First-principles data

- Al3CoNb2 in Cmmm: r2SCAN meta-GGA density of states within about 0.2 eV of the Fermi level 0.478 states/eV per atom, spin polarisation near the Fermi level -18.14 %, largest spin moment on one atom 1.708 μB
- NiAs-type SnIr, +1.5% (11-20) biaxial strain: revTPSS density of states within about 0.2 eV of the Fermi level 0.372 states/eV per atom, mean Fermi velocity 8.134 10⁵ m/s, energy relative to the unstrained cell 5.472 meV/atom, mean in-plane stress, positive in tension 2.843 GPa
- PbAl8 in I4/mmm: BLYP density of states within about 0.2 eV of the Fermi level 0.417 states/eV per atom
- NiPt6Ru in P4/mmm: HSE06 hybrid DFT density of states within about 0.2 eV of the Fermi level 0.434 states/eV per atom, spin polarisation near the Fermi level -20.73 %, largest spin moment on one atom 2.653 μB
- Ta2Co in I4/mcm: r2SCAN meta-GGA density of states within about 0.2 eV of the Fermi level 0.836 states/eV per atom, shear modulus (Hill average) 81.75 GPa, Young's modulus (Hill average) 219.9 GPa, elastic constant C11 359.6 GPa, elastic constant C12 203.4 GPa, elastic constant C13 149.7 GPa
- GaAu6Pd in I4/mmm: vdW-DF-C09 density of states within about 0.2 eV of the Fermi level 0.311 states/eV per atom
- NiHf3P in Cmcm: DFT (PBEsol) density of states within about 0.2 eV of the Fermi level 0.500 states/eV per atom, shear modulus (Hill average) 60.70 GPa, Young's modulus (Hill average) 159.5 GPa, Poisson's ratio (Hill average) 0.314, longitudinal speed of sound in a polycrystal 4.414 km/s, transverse speed of sound in a polycrystal 2.299 km/s
- Fe3Cu4 in R3, +3% biaxial strain in the (10-10) plane: HSE12 (remark: doubtful: the cells may be in different spin or electronic states, so their differences needn't come from the stated change) density of states within about 0.2 eV of the Fermi level 0.257 states/eV per atom, spin polarisation near the Fermi level -18.91 %, largest spin moment on one atom 3.296 μB
- Mn2CoSi in F-43m: r2SCAN meta-GGA density of states within about 0.2 eV of the Fermi level 0.852 states/eV per atom, mean Fermi velocity 3.007 10⁵ m/s, spin polarisation near the Fermi level -55.79 %, largest spin moment on one atom 3.543 μB
- AgNi5P in P4/mmm: revTPSS density of states within about 0.2 eV of the Fermi level 0.988 states/eV per atom
- SnCd3Te4 in Pm-3m, strained +2.25% in shear between [110] and [001]: DFT-LDA density of states within about 0.2 eV of the Fermi level 0.210 states/eV per atom, energy relative to the unstrained cell 0.880 meV/atom, shear stress 0.470 GPa
- AlMn3 in P4/mmm: r2SCAN meta-GGA density of states within about 0.2 eV of the Fermi level 0.936 states/eV per atom, mean Fermi velocity 2.191 10⁵ m/s
- Re7V2 in P-3m1, under biaxial strain of -2.4% in the (0001) plane, other dimensions fixed: r2SCAN+SOC density of states within about 0.2 eV of the Fermi level 0.697 states/eV per atom, energy relative to the unstrained cell 44.83 meV/atom, mean in-plane stress, positive in tension -22.00 GPa
- PtU in Cmcm, +1.2% (001) biaxial strain: WC density of states within about 0.2 eV of the Fermi level 2.172 states/eV per atom, mean Fermi velocity 1.378 10⁵ m/s, spin polarisation near the Fermi level 36.99 %
- Rh2VAl in Fm-3m: r2SCAN+SOC density of states within about 0.2 eV of the Fermi level 1.018 states/eV per atom, largest spin moment on one atom 1.478 μB, largest orbital moment on one atom, in size 0.009 μB
- Ta3NbRu3Co in Amm2, +3% shear strain between [100] and [001]: DFT (PBEsol) (remark: doubtful: the average over energy may be far from the value at the Fermi level itself, and can even change the other way) density of states within about 0.2 eV of the Fermi level 0.927 states/eV per atom